Computed values

With G₀W₀@r2SCAN, we obtain for tetragonal Hg4In3Ga5S16 in I-4 a calculated G₀W₀ gap of 2.77 eV.
With G₀W₀@r2SCAN, we obtain for monoclinic NbMoO5Cl in P2_1/m a calculated G₀W₀ gap of 3.64 eV.
Calculations on MoO3 in Ama2 with G₀W₀@r2SCAN yield a calculated G₀W₀ gap of 3.02 eV. Measurements on MoO3 (α) find a band gap of 3.0 eV (approximate, reported values vary from 2.7 to 3.2 eV).
Calculations on orthorhombic IrB3S3 in Cmc2_1 with G₀W₀@r2SCAN yield a calculated G₀W₀ gap of 3.33 eV.